{"compound": "Cu₃PSe₄", "space_group": "P4̄3m", "method": "r2SCAN", "copper electric field gradient (V_zz) [×10²¹ V/m²]": 4.40, "η of the EFG at Cu": 0.00, "absolute value of eQV_zz/h at the copper nucleus [MHz]": 23.4, "highest pure quadrupole resonance frequency of copper [MHz]": 11.7, "phosphorus electric field gradient (V_zz) [×10²¹ V/m²]": 0.00, "selenium electric field gradient (V_zz) [×10²¹ V/m²]": 43.3}
{"compound": "Na₂C₃O₂", "space_group": "C2/c", "method": "r2SCAN", "single-crystal elastic constant C44 [GPa]": 11.2, "single-crystal elastic constant C55 [GPa]": 14.9, "single-crystal elastic constant C66 [GPa]": 15.0, "single-crystal elastic constant C15 [GPa]": 8.0, "single-crystal elastic constant C25 [GPa]": 3.5, "single-crystal elastic constant C35 [GPa]": 1.4}
{"compound": "BaZn(SeO₄)₂", "space_group": "R3̄", "method": "r²SCAN shifted to the HSE06 gap", "ordinary refractive index at 589 nm": 1.83, "refractive index n in the crystallographic c direction at λ = 589 nm": 1.77}
{"compound": "ordered Li₂Ge₁.₅Si₀.₅O₅", "space_group": "P1", "method": "r2SCAN", "ΔE(VB1–VB2) [eV]": 0.01}